We ran r2SCAN+U on Y2CuPdO6 in No. 14 and found that its magnetic moment on the copper atom is 0.68 μB.
When Y2Pt2In3 in C2/m is calculated with DFT (r2SCAN), the average volume per atom is 22.1 Å³ per atom.
When Rb3CeHo3Se8 in No. 166 is calculated with r2SCAN+rVV10, the first-neighbor distance r(Ho–Se) is 2.85 Å, the first-neighbor distance r(Ce–Se) is 2.86 Å and the first-neighbor distance r(Rb–Se) is 3.42 Å.
When Tl3In(AsO4)2 in C2/m is calculated with r2SCAN + spin-orbit coupling, the hole-band spin splitting is 0.00 meV, the α (VB spin splitting) is 0.00 eV Å, the spin splitting of the conduction band is 0.00 meV and the linear spin-splitting coefficient of the conduction band is 0.00 eV Å.